| Formula | Symmetry | System | Method | Result |
|---|---|---|---|---|
| MoTaGe2Si2 | Amm2 | - | AM05 | density of states N(E) averaged over approximately EF ± 0.2 eV 0.281 states/eV per atom |
| Sr2Pd3In | R-3m | - | HSE06 hybrid DFT | density of states N(E) averaged over approximately EF ± 0.2 eV 0.372 states/eV per atom; Voigt–Reuss–Hill shear modulus 27.31 GPa; Hill-averaged Young's modulus 72.30 GPa; C11 106.0 GPa; C12 35.30 GPa; C13 50.57 GPa |
| Sn2Cd2SeTe3 | R3m | on the lattice of Sn2Ge2SeTe3 | r²SCAN+rVV10 | density of states N(E) averaged over approximately EF ± 0.2 eV 0.194 states/eV per atom |
| SnPd2Au2Sb | R3m | - | HSE06 hybrid DFT | density of states N(E) averaged over approximately EF ± 0.2 eV 0.292 states/eV per atom |